Calculated properties

DFT-r2SCAN gives PbTaNO2 [No. 123] (at the lattice parameters of BaTaNO2) a theoretical minimum direct band gap of 1.100 eV. B1WC gives AlGaS2Se [Cmc21] a theoretical minimum direct band gap of 3.332 eV and a median energy of optical excitations of 7.110 eV. DD-RSH-CAM predicts that CsCaBi [No. 129] (3 GPa) has a theoretical minimum direct band gap of 2.365 eV. mBJ gives BaSrCl4 [No. 123] a theoretical minimum direct band gap of 7.051 eV. DFT-HSE06 predicts that MgZnZr2P4O16 [C2/m] has a theoretical minimum direct band gap of 5.394 eV. DFT-HSE06 predicts that chalcopyrite zinc germanium arsenide (ε_[100] = +2.4%, uniaxial) has a theoretical minimum direct band gap of 0.907 eV, a strain energy of 3.179 meV/atom and a uniaxial stress (tension positive) of 1.946 GPa. Measurements on unstrained ZnGeAs2 (chalcopyrite, I-42d) find a band gap of 1.15 eV (at Γ). r2SCAN0 predicts that rh-indium(III) oxide (under +0.75% shear between [0001] and [1-100]) has a theoretical minimum direct band gap of 3.878 eV. In experiments on unstrained In2O3 (Ia-3), the band gap is 2.6 eV. evGW0@PBEsol predicts that Cu4AlGa3O8 [No. 1] has a theoretical minimum direct band gap of 1.108 eV. HSE06+D3(BJ) predicts that W3Se4STe [No. 8] (4 GPa) has a theoretical minimum direct band gap of 2.024 eV. DFT-HSE06 predicts that Ag2InCl5 [No. 63] has a theoretical minimum direct band gap of 3.113 eV. TASK predicts that K4Na2SbBi [P-6m2] (-2.4% uniaxial strain along [1-100]) has a theoretical minimum direct band gap of 1.692 eV. HLE17 gives aluminum nitride (AlN) (under +3.38% shear between [11-20] and [1-100]) a theoretical minimum direct band gap of 4.865 eV. When unstrained AlN (wurtzite, P63mc) is measured, the band gap is 6.2 eV (300 K, direct). HSEsol predicts that LaSc3O6 [No. 44] has a theoretical minimum direct band gap of 5.207 eV. GLLB-SC predicts that scheelite-type yttrium orthovanadate (-2.4% equibiaxial strain in (100)) has a theoretical minimum direct band gap of 4.576 eV. As measured, unstrained YVO4 (I41/amd) has an optical gap of 4.0 eV (absorption edge, approximate). SCAN gives Cd3Zn3Se5Te [No. 156] a theoretical minimum direct band gap of 0.858 eV. PBE0 gives Cs2ZnSnTeSe3 [Cm] a theoretical minimum direct band gap of 3.155 eV.